| Compound | Case | Method | Remark | Thermochemical threshold energy at 0 K [eV] |
|---|---|---|---|---|
| gas-phase dissociative ionization e⁻ + ZnMe(SiMe3) → Zn(SiMe3)⁺ + CH3 + 2 e⁻ | - | ωB97M-V//ωB97X-D3(BJ) | not checked against measurements | 8.88 |
| gas-phase DEA reaction GeH(SiH$_3$) + e⁻ → Ge(SiH$_3$) + H⁻ | - | ωB97M-V//ωB97X-D3(BJ) | not checked against measurements | 2.11 |
| gas-phase dissociative electron attachment e⁻ + Hf(SiMe3)(OMe)3 → Hf(SiMe3)(OMe)2 + OCH3⁻ | - | PBE0-D3(BJ)//ωB97X-D3(BJ) | not checked against measurements | 3.93 |
| gas-phase DEA reaction AsClBr + e⁻ → AsCl + Br⁻ | - | B2GP-PLYP-D3(BJ)//ωB97X-D3(BJ) | not checked against measurements | -0.65 |
| gas-phase EI fragmentation pathway RhF$_2$(NH$_2$) + e⁻ → RhF(NH$_2$) + F⁺ + 2e⁻ | - | B2GP-PLYP-D3(BJ)//ωB97X-D3(BJ) | not checked against measurements; a ground state's spin is unsure | 20.81 |
| reaction CHF$_2$CHF$_2$(g) + e⁻ → CHF$_2$⁺(g) + CHF$_2$(g) + 2e⁻ | parent molecule: 1,1,2,2-tetrafluoroethane | CCSD(T)//ωB97X-D3(BJ) | - | 12.70 |
| the gas-phase dissociative ionization e⁻ + Hf(OMe)3(SMe) → Hf(OMe)3 + SMe⁺ + 2 e⁻ | - | r2SCAN-D4//ωB97X-D3(BJ) | not checked against measurements | 12.84 |
| the gas-phase dissociative ionization e⁻ + Nb(NtBu)(OH) → Nb(OH) + NtBu⁺ (rearranged) + 2 e⁻ | - | ωB97M-V//ωB97X-D3(BJ) | not checked against measurements; a ground state's spin is unsure | 11.22 |
| gas-phase reaction e + C$_3$F$_6$ → CF$_3$CCF$_2$⁺ + F + 2e with rearrangement of the fragment ion | parent molecule: hexafluoropropene | r2SCAN-D4//ωB97X-D3(BJ) | - | 12.59 |
| gas-phase dissociative ionization e⁻ + tBu-amd → (CH3)2CNC(CH3)NC(CH3)3 + CH3⁺ + 2 e⁻ | parent molecule: the neutral radical of the N,N'-di-tert-butylacetamidinato ligand | PBE0-D3(BJ)//ωB97X-D3(BJ) | not checked against measurements | 10.78 |
| the gas-phase dissociative electron attachment e⁻ + Ru(OH)4 → Ru(OH)3⁻ + OH | - | r2SCAN-D4//ωB97X-D3(BJ) | not checked against measurements; a ground state's spin is unsure | 1.76 |
| gas-phase dissociative ionization e⁻ + Si(allyl)H3 → SiH3 + allyl⁺ + 2 e⁻ | - | PBE0-D3(BJ)//ωB97X-D3(BJ) | not checked against measurements | 11.07 |
| NO⁻ formation from Fe(NO)$_2$ by gas-phase DEA with loss of neutral Fe(NO) | - | ωB97M-V//ωB97X-D3(BJ) | not checked against measurements; spin-contaminated; a ground state's spin is unsure | 2.27 |
| SiF$_4$⁻ formation through loss of neutral NH$_3$ in DEA to gaseous SiF$_4$(NH$_3$) | - | ωB97M-V//ωB97X-D3(BJ) | not checked against measurements | 0.68 |
| the gas-phase dissociative ionization e⁻ + Si(NEtMe)(OMe)2 → Si(OMe)2⁺ + NEtMe + 2 e⁻ | - | ωB97M-V//ωB97X-D3(BJ) | not checked against measurements | 10.34 |
| gas-phase dissociative electron attachment e⁻ + GaH2Ph → GaHPh⁻ + H | - | ωB97M-V//ωB97X-D3(BJ) | not checked against measurements | 2.09 |
| gas-phase DEA reaction NbO(NH$_2$)$_2$ + e⁻ → Nb(NH$_2$)$_2$ + O⁻ | - | ωB97M-V//ωB97X-D3(BJ) | not checked against measurements | 6.26 |
| gas-phase dissociative ionization e⁻ + RuMe(CO)2 → RuMe(CO)⁺ + CO + 2 e⁻ | - | B2GP-PLYP-D3(BJ)//ωB97X-D3(BJ) | not checked against measurements | 9.38 |
| the gas-phase dissociative ionization e⁻ + Ti(NMe2)2(OH) → Ti(NMe2)(OH)⁺ + NMe2 + 2 e⁻ | - | PBE0-D3(BJ)//ωB97X-D3(BJ) | not checked against measurements | 9.58 |
| gas-phase dissociative electron attachment e⁻ + MoCl3(OtBu) → MoCl2(OtBu)⁻ + Cl | - | r2SCAN-D4//ωB97X-D3(BJ) | not checked against measurements | 2.14 |
| reaction WCl$_4$Br(g) + e⁻ → WCl$_3$Br⁻(g) + Cl(g) | - | ωB97M-V//ωB97X-D3(BJ) | not checked against measurements; far from the other functionals | 0.28 |
| gas-phase dissociative electron attachment e⁻ + acnac → CH3CCHC(O)CH3⁻ + NMe | parent molecule: the neutral radical of the 4-methylamino-3-penten-2-onato ligand | PBE0-D3(BJ)//ωB97X-D3(BJ) | not checked against measurements | 2.70 |
| gas-phase dissociative electron attachment e⁻ + GaH2(SiMe3) → GaH2⁻ + SiMe3 | - | CCSD(T)//ωB97X-D3(BJ) | not checked against measurements | 1.79 |
| the gas-phase ion-pair formation e⁻ + n-C3F7I → CF3CF2CFI⁺ + F⁻ + e⁻ | parent molecule: heptafluoro-1-iodopropane | B2GP-PLYP-D3(BJ)//ωB97X-D3(BJ) | not checked against measurements | 9.85 |
| the gas-phase dissociative electron attachment e⁻ + InCl2(OH2) → InCl(OH2) + Cl⁻ | - | r2SCAN-D4//ωB97X-D3(BJ) | not checked against measurements | -1.26 |
| gas-phase ion-pair formation e⁻ + SnCl2(NEtMe) → SnCl(NEtMe)⁺ + Cl⁻ + e⁻ | - | r2SCAN-D4//ωB97X-D3(BJ) | not checked against measurements | 6.50 |
| gas-phase dissociative ionization e⁻ + Co(EtCp) → Co⁺ + EtCp + 2 e⁻ | - | r2SCAN-D4//ωB97X-D3(BJ) | not checked against measurements | 10.72 |
| gas-phase EI fragmentation pathway SnH$_3$(SH) + e⁻ → SnH$_2$(SH) + H⁺ + 2e⁻ | - | B2GP-PLYP-D3(BJ)//ωB97X-D3(BJ) | not checked against measurements | 16.59 |
| gas-phase reaction e + CoHCl$_2$ → CoHCl⁺ + Cl + 2e with rearrangement of the fragment ion | - | ωB97M-V//ωB97X-D3(BJ) | not checked against measurements; unsure, as CCSD(T) disagrees | 11.12 |
| gas-phase dissociative electron attachment e⁻ + 4-MeOC6H4NH2 → C6H6N⁻ (SMILES Nc1cc[c]cc1) + OCH3 | parent molecule: 4-methoxyaniline | B2GP-PLYP-D3(BJ)//ωB97X-D3(BJ) | not checked against measurements | 3.32 |
| the gas-phase dissociative ionization e⁻ + LaCl3(NCMe) → LaCl2(NCMe) + Cl⁺ + 2 e⁻ | NCMe: acetonitrile | B2GP-PLYP-D3(BJ)//ωB97X-D3(BJ) | not checked against measurements | 18.06 |
| the gas-phase dissociative electron attachment e⁻ + AlH2(NHMe) → AlH2 + NHMe⁻ | - | CCSD(T)//ωB97X-D3(BJ) | not checked against measurements | 3.94 |